Ir(111)-(2×2)-O (θ = 1/4, fcc sites), C atom (bonded to 3 H and Si; one of 3 alike) of intact adsorbed SiMe3F, at a coverage of 0.98/nm² by RPBE ΔSCF on r2SCAN+rVV10 geometries (remark: its lab check passed, but had no case like this; the hole is probably overscreened in this small cell) -> core-level C 1s binding energy (from the Fermi level, calibrated to one measured line) 284.11 eV
alpha-quartz SiO2 in P3221, P on Si's site next to a vacancy of Si, net spin 1 μB at charge -2 and 0 μB at charge -3, in a metastable form at charge -3 by DD-r2SCAN (remark: one charge is never the lowest (negative U); an unsure charge correction) -> transition level above valence band (-2/-3) 7.15 eV, transition level below conduction band (-2/-3) 3.43 eV
V_As near the interface of coherently strained Al0.25Ga0.75As on GaAs(001), z = 5.0 Å into Al0.25Ga0.75As, with z = 0 at interface 1, site surrounded by 1 Al and 3 Ga nearest neighbours by TASK (remark: one site in one model; the defect moves or rebonds away from this site; includes a wider rearrangement of the stack; not converged with the cell's size; the same calculation in HSE06 missed its lab check) -> effective correlation energy U (charge -2) -0.36 eV
second transition state in the aqueous cleavage of the Si-Si bond of SiH3-SiH3 (a cluster model of silicon) by OH⁻, 4 further explicit waters, etchant at 1 mol/L, associative path; at this point: Si-Si breaks by ωB97M-V/SMD//B3LYP-D4 -> Si-Si Wiberg bond order (bond to the leaving group) 0.35, intrinsic atomic orbital charge on the central Si 0.88 e, intrinsic atomic orbital charge on the leaving Si -0.19 e
reaction AlH(CH3)2* → AlH(CH3)* + CH3* on Al/Ni-terminated NiAl(110) precovered with 3.0 (EtCp) per nm², 1.64 nm² of surface per periodic cell by r2SCAN+rVV10//rev-vdW-DF2 (remark: the same calculation in rev-vdW-DF2 missed its lab check on clean surfaces' barriers; an adsorbed state may be short-lived; the saddle has no imaginary mode on a rigid slab) -> reverse activation barrier from the separately adsorbed products 0.26 eV
single adatom of Ru at a step of type A (square microfacet) on Pd(111) by DFT-PBEsol (remark: the same calculation in r2SCAN+rVV10 missed its lab check on metal adatoms; the adatom is metastable, as it's lower once it enters or rearranges the surface) -> adsorption energy at the step's foot, from the free atom (negative if bound) -5.946 eV
MoS2 monolayer, one impact of a neutral 50 eV Ar atom, impact at 75° to the surface normal on a slab at 0 K, incoming line at perpendicular distances of 1.74 and 1.81 Å from two uppermost S atoms, depth positive below the highest host atom and negative above by r2SCAN molecular dynamics (remark: one trajectory, not a mean) -> depth of the projectile (at 26 fs) -2.50 Å, depth of the projectile (at 30.2 fs) -2.34 Å, depth of the projectile (at 44.6 fs) -1.91 Å, depth of the projectile (at 51.6 fs) -1.85 Å, depth of the projectile (at 77.8 fs) -2.10 Å, depth of the projectile (at 99.6 fs) -2.83 Å
reaction MoBr4(g) + 1/2 N2H4(g) → MoN(s) + 2 Br2(g) + H2(g) by r2SCAN+rVV10//rev-vdW-DF2 (remark: this method missed its lab check, putting depositions too far uphill) -> electronic reaction energy 2.11 eV, reaction free energy with each gas at 1 bar (200 °C) 1.23 eV, reaction free energy with each gas at 1 bar (300 °C) 1.10 eV, reaction free energy with each gas at 1 bar (400 °C) 0.97 eV
gas-phase ion-pair formation e⁻ + V(vinyl)4 → V(vinyl)3⁺ (rearranged) + C2H3⁻ + e⁻ by r2SCAN-D4//ωB97X-D3(BJ) (remark: not checked against measurements) -> thermochemical threshold energy at 0 K 8.05 eV
single ZrS2 sheet on a polar monolayer Al2Se3 substrate of the α-In2Se3 structure type, cells: 1×1 on 1×1, polar layer: strained to match, dipole toward ZrS2, fourfold side at the interface by rev-vdW-DF2 (remark: not checked against measurements; rough, as the gap is nearly or fully closed) -> electrostatic potential step (vacuum above minus below) 0.873 V
Co(CO)3(NO)* dissociation to Co(CO)3* + NO* on Si-precovered CoSi(100) (Co/Si termination, 13.7 Si adatoms nm⁻²), 1.17 nm² of surface per periodic cell by harmonic transition-state theory on r2SCAN+rVV10//rev-vdW-DF2 (remark: the same calculation in rev-vdW-DF2 missed its lab check on clean surfaces' barriers; the surface itself rearranges; the slab's lower magnetic state isn't used; may be too fast, as any rise to the separated fragments isn't counted) -> log10 of the reaction probability per collision from the gas (300 °C) 0.0
TiO2 in I4_1/amd, anatase structure, uniaxial tension along [001], all other stress components relaxed by RPBE -> true tensile stress (at 1% tensile strain) 1.00 GPa, true tensile stress (at 2.5% tensile strain) 2.44 GPa, true tensile stress (at 5% tensile strain) 4.75 GPa, true tensile stress (at 7.5% tensile strain) 6.95 GPa, true tensile stress (at 10% tensile strain) 8.96 GPa, true tensile stress (at 12.5% tensile strain) 10.8 GPa
monoclinic Ga2O3, (Mg_Ga–Cl_O) defect complex, energetically preferred configuration in each charge state by DFT-HSE06 (remark: the supercell may bias an open shell's anisotropy; not checked against measurements) -> lowest principal value of the elastic dipole (positive if it expands the crystal) (charge +1, Fermi level at the valence band top) 12.0 eV, middle principal value of the elastic dipole (positive if it expands the crystal) (charge +1, Fermi level at the valence band top) 15.0 eV, highest principal value of the elastic dipole (positive if it expands the crystal) (charge +1, Fermi level at the valence band top) 19.9 eV
gaseous SnMe3(O2CH), name: (formato)trimethyltin by binary-encounter-Bethe (BEB) theory on G0W0 levels//ωB97X-D3(BJ) (remark: not checked against measurements) -> total electron-impact ionization cross section at 12 eV 0.495 Å², total electron-impact ionization cross section at 15 eV 2.07 Å², total electron-impact ionization cross section at 20 eV 6.26 Å², total electron-impact ionization cross section at 30 eV 12.4 Å², total electron-impact ionization cross section at 50 eV 17.4 Å², total electron-impact ionization cross section at 70 eV 18.5 Å²
Ti in P6_3/mmc, bound vacancy–chlorine pair, relative to the vacancy-free host, Cl adjacent to 5 Ti, HCl as Cl source and H2 as by-product by r2SCAN+rVV10 on rescaled r2SCAN geometries (remark: not checked against measurements) -> solution energy (without zero-point energy) 1.39 eV, solution energy (with zero-point energy from r2SCAN) 1.39 eV
GeO2/Ge(111) interface with a nearby oxygen vacancy, 2.3 Å deep in amorphous GeO2 measured from interface 1, site bonded to 2 Ge atoms, Fermi level at the VBM of Ge, O2 molecules as reservoir by DFT-r2SCAN (remark: one site in one model; the carrier is trapped on other atoms nearby; not checked against measurements) -> formation energy (charge -2) 4.85 eV
the reaction Ti(CH3)2Cp2(g) + SiHCl3(g) + 5 H2(g) → TiSi(s) + 6 C2H4(g) + 3 HCl(g) by r2SCAN+rVV10//rev-vdW-DF2 (remark: this method missed its lab check, putting depositions too far uphill) -> electronic reaction energy 3.66 eV, reaction free energy with each gas at 1 bar (200 °C) 1.99 eV, reaction free energy with each gas at 1 bar (300 °C) 1.55 eV, reaction free energy with each gas at 1 bar (400 °C) 1.14 eV
amorphous In-Ga-Zn oxide (In:Ga:Zn = 1:4:1), Ga atom (bonded to 4 O; 3.53 Å from the defect) at interstitial H (charge +1; as a hydroxyl; nearest metals Ga at 2.4 Å, In at 2.7 Å, Ga at 3.0 Å, Zn at 3.1 Å and Ga at 3.4 Å) by LAK on r2SCAN geometries (remark: such values missed their lab check; a learned potential made the glass) -> quadrupole coupling C_Q of ⁷¹Ga 31.6 MHz
amorphous In-Ga-Zn-O (In:Ga:Zn = 2:3:1), O atom (neighbours In at 2.08 Å (which has 4 O), In at 2.10 Å (6 O), In at 2.15 Å (5 O); 2.6 Å from the defect) at an O vacancy holding two H (charge 0; as two H on metals; the missing O was bonded to 2 In and 2 Ga; nearest metals Ga at 2.2 Å, In at 2.3 Å, In at 2.4 Å, Ga at 2.5 Å and In at 3.4 Å) by LAK on r2SCAN geometries (remark: such values missed their lab check; a learned potential made the glass) -> quadrupole coupling C_Q of ¹⁷O 4.50 MHz, field-gradient asymmetry η 0.24
gas-phase formation of Re(SiCl3)Cl4 and HCl from ReCl5 and SiHCl3 by silylation by r2SCAN-D4//ωB97X-D3(BJ) (remark: not checked against measurements; strong spin-orbit coupling is left out) -> activation enthalpy at 298 K (from separated reactants, triplet path) 108.8 kJ/mol
product complex of the gas-phase protolysis Rh(Me-amd)(CO)2 + N2H4 → Rh(NH2NH)(CO)2 + HMe-amd, singlet; HMe-amd: N,N'-dimethylacetamidine, Me-amd: N,N'-dimethylacetamidinate by PW6B95-D3(BJ)//ωB97X-D3(BJ) (remark: not checked against measurements) -> enthalpy at 298 K relative to the separated reactants -15.7 kJ/mol
O vacancy near the interfaces of ZrO2 over SiO2 on Si(001), 0.4 Å into the amorphous SiO2 from interface 3, the second interface of SiO2 with ZrO2, at a site bonded to 1 Si + 2 Zr, Fermi level at the VBM of Si, against O2 molecules by DFT-HSE06 (remark: one site in one model; not checked against measurements) -> formation energy (charge +2) 5.67 eV, formation energy (charge 0) 5.46 eV
a-Ga-Zn-O (cation ratio Ga:Zn = 2:1), Ga atom (bonded to 4 O; 3.00 Å from the defect) at an O vacancy holding one H (charge -1; as H on metal; the missing O was bonded to 2 Ga and 2 Zn; nearest metals Ga at 1.8 Å, Zn at 2.1 Å, Zn at 2.1 Å, Ga at 2.4 Å and Ga at 3.3 Å) by LAK on r2SCAN geometries (remark: such values missed their lab check; a learned potential made the glass; metals trap two of the electrons; includes a lasting rearrangement of the glass) -> quadrupole coupling C_Q of ⁷¹Ga 10.8 MHz
La-doped polar orthorhombic Hf0.5Zr0.5O2 (Pca2₁) with La on 12.5% of cation sites and charge-compensating vacancies on 3.12% of O sites, Hf14Zr14La4O62 SQS supercell, one configuration, matched to the polar phase's (001) plane at 0% biaxial strain, own lowest-energy orientation by DFT-r2SCAN (remark: not checked against measurements) -> shortest edge of the pseudocubic cell 5.125 Å, middle edge of the pseudocubic cell 5.173 Å, longest edge of the pseudocubic cell 5.308 Å